Computed values

compound, space group, system, theory, result
InGaZnO4, "P2/m, #10", "Se_O, Ga and Zn ordered in rows, charge +4, on the O site with 1 Ga at 1.94 Å and 3 In at 2.21 to 2.23 Å", r2SCAN, net atomic charge from Bader analysis for one In atom 3.6 Å from the center of the defect 1.94 e; net atomic charge from Bader analysis for one O atom 4.2 Å from the center of the defect -1.29 e; net atomic charge from Bader analysis for one O atom 4.7 Å from the center of the defect -1.29 e
bixbyite In2O3, -, "W_In-O_i, charge +3, on the In site with 6 O at 2.13 to 2.23 Å", r2SCAN, net atomic charge from Bader analysis for one In atom 3.1 Å from the center of the defect 1.94 e; net atomic charge from Bader analysis for one In atom 3.2 Å from the center of the defect 1.95 e; net atomic charge from Bader analysis for one In atom 3.4 Å from the center of the defect 1.94 e; net atomic charge from Bader analysis for one O atom 3.5 Å from the center of the defect -1.27 e; mean Bader charge per atom for 2 O atoms lying 3.6 Å from the defect center -1.27 e; mean Bader charge per atom for 2 In atoms lying 3.9 Å from the defect center 1.94 e